Calculated properties

| Crystal | Space group | System | Theory | Remark | Result |
|---|---|---|---|---|---|
| scheelite-type yttrium vanadate | - | Li_V, 1 in 8 | r²SCAN+rVV10 | - | net spin moment of the cell 4 μB; largest spin moment on one atom 0.773 μB |
| Mn₂Cr₃AlS₈ (manganese chromium aluminum sulfide) | R-3m, rhombohedral | Sᵢ⁰, 28-atom cell | GGA-PBEsol | - | net spin moment of the cell 2 μB; largest spin moment on one atom 3.894 μB |
| ScGaAlN₃ (scandium gallium aluminum nitride) | Cmc2₁, orthorhombic | Scᵢ⁰, 24-atom cell | r²SCAN | - | net spin moment of the cell 1 μB; largest spin moment on one atom 0.060 μB |
| Mg₃Cd₂ZnSe₆ (magnesium cadmium zinc selenide) | P3m1, trigonal | Bi_Se (next to 1 Mg and 3 Zn), 1 in 24 | r²SCAN+D3(BJ) | doubtful: the moment doesn't fit the electron count, so bands are partly filled on this k-mesh | net spin moment of the cell 0.778 μB; largest spin moment on one atom 0.220 μB |
| K₆CuSi₂O₈ | P-1, triclinic | P_O (site 4 of 4), 1 in 16 | r²SCAN+D4 | - | net spin moment of the cell 3 μB; largest spin moment on one atom 0.614 μB |
| HfSnS₂Se₂ | P3m1, trigonal | Sb_Sn (next to 6 Se), 1 in 8 | r²SCAN+rVV10 | doubtful: the moment doesn't fit the electron count, so bands are partly filled on this k-mesh | net spin moment of the cell 0.596 μB; largest spin moment on one atom 0.087 μB |
| Sr₂CaPbS₄ (strontium calcium lead sulfide) | P2/m, monoclinic | Al_Pb, 16.7% Al | r²SCAN | - | net spin moment of the cell 1 μB; largest spin moment on one atom 0.443 μB |
| wolframite-type ScTaO4 | P2/c | Hf substituting for Ta, 1 in 4 | r²SCAN+rVV10 | - | net spin moment of the cell 1 μB; largest spin moment on one atom 0.159 μB |
| In₇AlAs₃Sb₅ | P3m1, trigonal | Sn_Al, 1 in 4 | r²SCAN | doubtful: the moment doesn't fit the electron count, so bands are partly filled on this k-mesh | net spin moment of the cell 0.651 μB; largest spin moment on one atom 0.109 μB |
| Cs₄RhO₄ (cesium rhodium oxide) | I4/m, tetragonal | F_O, 1 in 16 | HSE | not the ground state; doubtful: two programs disagree under PBEsol | net spin moment of the cell 9 μB |
| MgMoF₆ (magnesium molybdenum fluoride) | C2/m, monoclinic | S_F (site 1 of 2), 1 in 24 | r²SCAN+rVV10 | - | net spin moment of the cell 7 μB; largest spin moment on one atom 1.276 μB |
| 3R beta-CuCNS | R3m | Ge substituting for Cu, 1 in 16 | r²SCAN | - | net spin moment of the cell 1 μB; largest spin moment on one atom 0.130 μB |